First-principles data

Within r2SCAN+U, Mo1 O5 V1 (P4/n, #85) is found to have a mass density of 4.01 g/cm^3 and a formation energy with respect to competing phases of 19 meV per atom.
Within r2SCAN+rVV10, Ca1 Hf3 S6 (I4_1/amd, #141) is found to have a mass density of 5.88 g/cm^3, a formation energy with respect to competing phases of 54 meV per atom, a cohesive energy (E_coh) of 5.96 eV atom⁻¹ and a DOS at EF of 0.39 per eV per atom.
O8 Sn3 Ti1 (C2/m, #12) (temperature: 300) was studied in Boltzmann equation in PET-MAD, on a structure that the potential relaxed and DFT didn't, where its average lattice thermal conductivity at 300 K from the Boltzmann transport equation with a machine-learned potential equals 20.36 W/m-K, its κL along the highest-κL direction (BTE, MLIP, 300 K) equals 24.54 W/m-K, its lattice contribution to the thermal conductivity at 300 K, minimized over direction (Boltzmann equation, ML interatomic potential) equals 16.03 W/m-K, its κL anisotropy (max/min) at 300 K from the phonon BTE with an ML potential equals 1.53, its κL,avg (300 K, isotopically pure, BTE, MLIP) equals 20.91 W/m-K and its mean frequency-normalised phonon linewidth at 300 K from MLIP-based Boltzmann transport equals 1.30 %.
H2 Ni3 Se1 (P4/nmm, #129) was studied in linear response in r2SCAN, where its λep (r2SCAN) equals 0.45.
the AuCu3-type YbSn3 (111) surface was studied in r²SCAN, where its γ_surf equals 0.5 J/m^2.
As1 K3 Li1 Na2 P17 (P1, #1) was studied in HSE06, where its ΔHf equals -0.4 eV atom⁻¹.
As2 I12 Mg3 (P622, #177) was studied in r2SCAN with independent particles and HSE06's gap, at 589 nm, where its optical birefringence at λ = 589 nm (provided ħω is below the direct bandgap) equals 0.032 and its index of refraction at λ = 589 nm (if hν is below the direct bandgap) equals 1.93.
N5 Sc3 Zr2 (I4/mmm, #139) was studied in r2SCAN+rVV10, where its mass density equals 5.56 g/cm^3, its formation energy with respect to competing phases equals 1 meV per atom, its cohesive energy (E_coh) equals 7.07 eV atom⁻¹ and its DOS at EF equals 0.19 per eV per atom.
D019 Co3Pt was studied in r²SCAN, where its B0 equals 230 GPa.
Be2 Li5 Si2 (P-3m1, #164) (spin-orbit: if heavy) was studied in phonons alone in r2SCAN, at 300 K, where its phonon-limited electrical resistivity at 300 K (r2SCAN, including any spin-orbit correction) equals 26.93 uOhm cm and its electronic mean free path ℓ at T = 300 K from r²SCAN, with any spin–orbit coupling correction included equals 12.2 nm.
Within r2SCAN+rVV10, In3 Li2 Na1 S3 Se3 (I2_12_12_1, #24) is found to have a ΔHf of -1.0 eV atom⁻¹.
Ge5 La1 (Immm, #71) was studied in r²SCAN, where its net spin moment equals 0.0 μ_B/atom.
Within Meep, on r2SCAN with the gap of HSE06, half-Heusler LiInSi is found to have an extinction ratio of the wire-grid polarizer at 365 nm of 51.3 dB and a transmittance of the wire-grid polarizer at 365 nm of 55 %.
Within r2SCAN, of the electrons alone, at long wavelengths, BaCdGeS4 (Ama2) is found to have a birefringence of 0.197 and a refractive index (RI) of 2.195.
O5 Tl5 V1 (P1, #1) was studied in GLLB-SC, where its computed GLLB-SC direct–fundamental gap difference equals 0.02 eV.
Within r²SCAN, C2 Se1 Ti3 (P-3m1, #164) is found to have a logarithmic moment ω_log of the Eliashberg spectral function at the r2SCAN level of 34.0 meV and an electron–phonon coupling constant times mean square phonon energy in r2SCAN of 513 meV².
Bi1 Hg1 Na1 Sr1 (Amm2, #38) was studied in r2SCAN+rVV10, where its mass density equals 6.56 g/cm^3, its formation energy with respect to competing phases equals 110 meV per atom, its cohesive energy (E_coh) equals 2.19 eV atom⁻¹ and its DOS at EF equals 0.25 per eV per atom.
Within r²SCAN, Au1 O1 (P4_2/mmc, #131) is found to have a volume per atom of 15 Å³/atom.
Cs2PtTe8Se8 (P-4b2) was studied in HSE06, where its computed direct gap Eg^dir equals 1.32 eV.
Within r²SCAN, C8 F18 Li18 Mn4 Ni3 O24 Zn1 (P3, #143) is found to have a modulus of rigidity (G) of 49 GPa and a Young's modulus of 125 GPa.
Within r²SCAN, Na5C4S2 (Cmcm) (no spin) is found to have a ΔHf of -0.7 eV atom⁻¹.
Li5 Sn2 (R-3m, #166) was studied in r²SCAN, where its second-highest principal plasma energy divided by the highest equals 1, its planar-surface αs equals 54 %, its light transmittance τv of a layer of thickness 10 nm under daylight illumination equals 34 %, its negative of the ratio of the real to the imaginary part of the permittivity at 800 nm equals 0.00, its reflectance at 800 nm equals 39 % and its difference in %R between polarizations (λ = 800 nm) equals 14 points.
Within PBE0, F7 O1 P1 (Pm, #6) is found to have a computed band gap of 7.4 eV.
Within r2SCAN+U, Mo1 O4 Ta1 (Cmmm, #65) is found to have a maximum on-site magnetic moment of 1.72 μ_B, a net magnetization of 0.00 T and a magnetic energy difference ΔE = E_other − EFM (lowest-energy other order) of -72 meV per magnetic atom.
Within r²SCAN, B2 In1 La1 O6 (R-3, #148) is found to have a mass density of 5.08 g/cm^3, a formation energy with respect to competing phases of 26 meV per atom and a cohesive energy (E_coh) of 6.37 eV atom⁻¹.
Within r2SCAN+rVV10, H1 Hg1 S2 Ta1 (R3m, #160) is found to have a modulus of rigidity (G) of 23 GPa and a Young's modulus of 60 GPa.
MnCoSi3 (Pbcn) was studied in r2SCAN with the gap of HSE06, with independent particles, where its imaginary refractive index k of the film at 365 nm equals 2.02 and its thin-film refractive index (n) at λ = 365 nm equals 3.64.
Within r²SCAN, Cu2 S3 Si1 Te1 Zn1 (Cm, #8) is found to have a modulus of rigidity (G) of 34 GPa and a Young's modulus of 90 GPa.
Within r²SCAN, LiCaAsO4 (P31c) is found to have a total (electronic + ionic) dielectric constant of 10.
Ba2RuC18H18Cl6 (P-1, #2) was studied in r2SCAN+rVV10, where its volume per atom equals 12 Å³/atom.
The (10-1) surface of Rb2SnTe4 (P21/m) was studied in r2SCAN+rVV10, where its γ_surf equals 0.2 J/m^2.
Within r²SCAN, delafossite AuAlO2 (R-3m, #166) is found to have a mass density of 9.55 g/cm^3, a formation energy with respect to competing phases of 15 meV per atom and a cohesive energy (E_coh) of 5.26 eV atom⁻¹.